According to r²SCAN+D3(BJ)+SOC, tetragonal IrRh8(001) surface in I4/mmm, no. 139 (7.6 Å thick film) (remark: doubtful: it includes the strain energy of another functional's geometry) has a surface energy per unit area of 3.28 J/m². According to HSE06 hybrid DFT, trigonal Hf3Zr4TaN8 in P3m1, no. 156 (remark: doubtful: it includes the strain energy of another functional's geometry) has a ΔEf of -1.77 eV per atom. According to HSE06 hybrid DFT, a neutral oxygen vacancy in tetragonal SrAgO2 in P4/mmm, no. 123 (periodic cell with 32 atoms) has a near-Fermi-level density of states (DOS, window half-width ≈ 0.4 eV) of 0.125 states/eV per atom. According to SevenNet-l3i5 (machine-learned potential), BaNi2Zn3 in Cmcm has a mean atomic volume of 18.2 A^3/atom. According to r²SCAN+SOC, a neutral indium vacancy (12-fold site) in trigonal Y3AgIn5 in P31m, no. 157 (27-atom supercell, referenced to the pure elements) (remark: doubtful: it includes the strain energy of another functional's geometry) has a formation energy of 1.26 eV. According to HSE06 hybrid DFT, a gold substitutional on manganese in cubic MnAl in Pm-3m, no. 221 (1 out of 16) has a near-Fermi-level density of states (DOS, window half-width ≈ 0.4 eV) of 0.293 states/eV per atom, a spin polarisation near the Fermi level of -49.33 %, a net magnetic moment of the simulation cell (spin only) of 55.08 μ_B and a largest atomic spin magnetic moment of 4.052 μ_B. At the r2SCAN meta-GGA level, the (11-20) surface of HgZn4STe4 in R3m (6.4 Å film) shows a conduction band minimum below the vacuum level of 3.63 eV. According to MS-PBEl, tetragonal Mg4Ag3 in I4/mmm, no. 139 has a theoretical band gap of 0.00 eV. According to HSE06 hybrid DFT, trigonal WTiSiC3 in P3m1, no. 156 has a near-Fermi-level density of states (DOS, window half-width ≈ 0.4 eV) of 0.264 states/eV per atom. According to r²SCAN+D3(BJ)-ATM, Y substituting for Ta in Ba2BiTaO6 in R-3 (1 in 4) (remark: doubtful) has a net magnetic moment of the simulation cell (spin only) of 2 μ_B. According to r2SCAN meta-GGA, a neutral carbon-on-silicon antisite defect in Ti2CSi MAX phase (periodic cell with 32 atoms) has a near-Fermi-level density of states (DOS, window half-width ≈ 0.4 eV) of 0.393 states/eV per atom. At the SOGGA11 level, RhMn3Se8 in P-3m1 shows a magnetic moment per atom of 0.70 μB/atom. According to GGA-PBEsol, a neutral zirconium vacancy in trigonal Hf3Zr3PdSb2 in P31m, no. 157 (27-atom supercell, referenced to the pure elements) has a formation energy of 3.11 eV. According to MACE-MPA-0 (machine-learned potential), TiPd8 in I4/mmm (remark: without LO-TO splitting) has a highest phonon wavenumber at q = 0 (without LO–TO splitting) of 191 cm⁻¹. According to PBEsol+DMFT, a manganese substitutional on molybdenum (site 1 of 2) in δ3-MoN (1 out of 16) has a max. long-lived d moment (PM state) of 1.186 μ_B and a maximum instantaneous local moment of a d shell of 2.281 μ_B. According to r2SCAN meta-GGA, the (100) surface of Sc3GeN in P4/mbm (9.1 Å film) has a surface energy per unit area of 1.42 J/m². According to GGA-PBEsol, the (100) surface of Cd5Se2Te3 in Imm2 (6.7 Å film) has a conduction band minimum below the vacuum level of 3.91 eV. According to r2SCAN meta-GGA, trigonal HfZrAsP(11-20) surface in P-3m1, no. 164 (9.2 Å thick film) has a WF of 3.92 eV. At the GGA-PBEsol level, monoclinic RbAlS2 in C2/c, no. 15 shows a ΔEf of -1.31 eV per atom. At the DFT-LDA level, orthorhombic InGaSb2(110) surface in Pmn2_1, no. 31 (8.7 Å thick film) (remark: doubtful: it includes the strain energy of another functional's geometry) shows a surface energy per unit area of 0.68 J/m². At the HISS level, tetragonal Sc5CoNi4(110) surface in P4/mmm, no. 123 (6.6 Å thick film) shows a theoretical band gap of 0.00 eV. According to MGGAC, a germanium substitutional on arsenic in hexagonal Nb3AsTe3 in P6_3/m, no. 176 (1 out of 6) has a near-Fermi-level density of states (DOS, window half-width ≈ 0.4 eV) of 0.408 states/eV per atom. According to r2SCAN meta-GGA, Ti3Fe in Cmcm has a unit cell dimension a of 2.951 Å, a lattice parameter b of 10.08 Å and a c of 8.284 Å. According to HSE06 hybrid DFT, an arsenic substitutional on germanium (site 1 of 3) in orthorhombic La2Pt3HfGe4 in C222, no. 21 (1 out of 12) has a near-Fermi-level density of states (DOS, window half-width ≈ 0.4 eV) of 0.282 states/eV per atom. At the mBEEF level, monoclinic Ba2Mg2ScBi4(001) surface in C2/m, no. 12 (21.6 Å thick film) (remark: doubtful: it includes the strain energy of another functional's geometry) shows a surface energy per unit area of 0.41 J/m². At the GGA-PBEsol level, a zirconium substitutional on lanthanum (4-fold site) in rhombohedral La3Rh2 in R-3, no. 148 (1 out of 18) shows a near-Fermi-level density of states (DOS, window half-width ≈ 0.4 eV) of 0.832 states/eV per atom. According to v2-sregTM, orthorhombic Ba2CuZn(110) surface in Amm2, no. 38 (9.8 Å thick film) has a near-Fermi-level density of states (DOS, window half-width ≈ 0.2 eV) of 0.986 states/eV per atom. At the r²SCAN+rVV10 level, a copper substitutional on silicon in tetragonal CdSiP2 in I-42d, no. 122 (1 out of 10) (remark: doubtful: the moment doesn't fit the electron count, so bands are partly filled on this k-mesh) shows a net magnetic moment of the simulation cell (spin only) of 0.750 μ_B and a largest atomic spin magnetic moment of 0.113 μ_B. At the SevenNet-l3i5 (machine-learned potential) level, tetragonal La2Rh2Pd(100) surface in P4/mbm, no. 127 (7.4 Å thick film) shows a surface energy per unit area of 0.86 J/m². According to HSE06 hybrid DFT, tetragonal NbMo4Pt2Cu in P-4m2, no. 115 has a near-Fermi-level density of states (DOS, window half-width ≈ 0.4 eV) of 0.556 states/eV per atom. At the HSE06+D3(BJ) level, monoclinic ZrSnS2Se2 in C2/m, no. 12 shows a theoretical band gap of 0.49 eV. According to r²SCAN+SOC, a neutral platinum vacancy (site 5 of 5) in tetragonal NbMoPt14 in P4/mmm, no. 123 (periodic cell with 32 atoms) has a near-Fermi-level density of states (DOS, window half-width ≈ 0.4 eV) of 0.845 states/eV per atom.